Simulation summary

With r²SCAN, we obtain for BaMgRhGa₂ (P4/mmm) a spectral reflectance R(λ) at 450 nm of 51 %, a spectral reflectance R(λ) at 550 nm of 45 %, a spectral reflectance R(λ) at 633 nm of 45 % and a spectral reflectance R(λ) at 650 nm of 44 %.

Calculations on La₅PtTe₂ (Pbam) with r2SCAN+rVV10 yield a calculated band gap of 0.00 eV.

Calculations on Sc₃PdZn₃Ge₂ (P6̄2m) with r²SCAN yield a λ at the reflectance dip of 520 nm and a reflectivity at the dip of 45 %.

With r²SCAN, we obtain for V₃W₃Cr₂ (Immm) an electron occupation of the 3d subshell per vanadium atom of 3.9, an occupied V 3d band centre relative to E_F of -1.62 eV, an electron occupation of the 5d subshell per tungsten atom of 5.0, an occupied W 5d band centre relative to E_F of -2.55 eV, an electron occupation of the 3d subshell per chromium atom of 5.2 and an occupied Cr 3d band centre relative to E_F of -1.78 eV.

Calculations on Tl₂H₂Se (C2/m) with r2SCAN+rVV10 yield a mean Bader effective charge Q_B of Tl of 0.47 e, a mean Bader effective charge Q_B of H of -0.02 e and a mean Bader effective charge Q_B of Se of -0.90 e.

Calculations on NbW₁₄Mo (Cmmm) with r²SCAN yield a Fermi-level DOS projected onto Nb 4d orbitals (per eV per Nb atom) of 0.28, a Fermi-level DOS projected onto W 5d orbitals (per eV per W atom) of 0.28 and a Fermi-level DOS projected onto Mo 4d orbitals (per eV per Mo atom) of 0.33.

With r2SCAN shifted to the HSE06 gap, we obtain for K3PO4·7H2O (P21) a n(0) of 1.48, an ε_inf of 2.18, a refractive index at a wavelength of 589 nm of 1.48, a zero-frequency electronic birefringence Δn(0) of 0.008, a birefringence at 589 nm of 0.008 and an Abbe's number of 81.

Calculations on Ba4SnTeI2 (P2/m) with r2SCAN+rVV10 yield a spectral reflectance R(λ) at 450 nm of 21 %, a spectral reflectance R(λ) at 550 nm of 22 %, a spectral reflectance R(λ) at 633 nm of 23 % and a spectral reflectance R(λ) at 650 nm of 22 %.

With r2SCAN+rVV10, we obtain for Y3AsTe2 (C2/m) an average Bader volume per Y atom of 16.7 Å³, an average Bader volume per As atom of 34.4 Å³ and an average Bader volume per Te atom of 40.2 Å³.

With r²SCAN, we obtain for BaZn₂Ga₆ (P4/mmm) an unsigned quadrupole coupling constant (QCC) of Zn of 11.0 MHz and a highest-frequency Zn NQR line of 3.30 MHz.

Calculations on LaZr₂Ni₉ (R3̄m) with r²SCAN yield a ΔH_f of -0.34 eV/atom.

With r2SCAN shifted to the HSE06 gap, we obtain for Sr₅B₄TeO₁₄ (P4/mnc) a n(0) of 1.74, an ε_inf of 3.01, a refractive index at a wavelength of 589 nm of 1.75, a zero-frequency electronic birefringence Δn(0) of 0.043, a birefringence at 589 nm of 0.046 and an Abbe's number of 57.

With r²SCAN, we obtain for Ag₃CrO₆ (Cmc2₁) a d ln M/d ln V of 0.02 and a bulk modulus of elasticity of 49.3 GPa.

Calculations on NiTiS₂ (Pnma) with r²SCAN yield an elastic tensor component C44 of 69.3 GPa, an elastic tensor component C55 of 74.3 GPa and an elastic tensor component C66 of 66.2 GPa.

Calculations on Sr₄FeMoO₈ (C2/m) with r2SCAN+U yield a pressure coefficient of the band gap dE_g/dP of -0.5 meV/GPa, a calculated ∂E_g/∂(ln V) of 0.07 eV, a calculated a_V (lowest direct gap) of 0.06 eV, a d ln M/d ln V of 0.12 and a bulk modulus of elasticity of 133 GPa.

With r²SCAN, we obtain for bcc Nd (Im3̄m) a Re ε_r at 633 nm wavelength of -5.7 and an Im(ε) at 633 nm of 14.